DFT results

InGaZnO4 in P2/m, interstitial N, Ga and Zn ordered in rows, charge +2, spin 1/2, about Cs symmetry; r2SCAN on HSE06 geometries; net spin on all the Ga atoms 0.00 electrons; net spin on all the In atoms 0.01 electrons; net spin on all the N atoms 0.66 electrons; net spin on all the O atoms 0.32 electrons; net spin on all the Zn atoms 0.01 electrons
α-cristobalite SiO2(101) with 4.9 Si-H per nm², reaction BuSH → SBu* + H* (by S-H scission, opening one of the surface's Si-O bonds; BuSH = butanethiol), 1.63 nm² cell; rev-vdW-DF2//r2SCAN+rVV10 (remark: not checked against measurements); reaction energy (from the separated reactants to the adsorbed products) 0.95 eV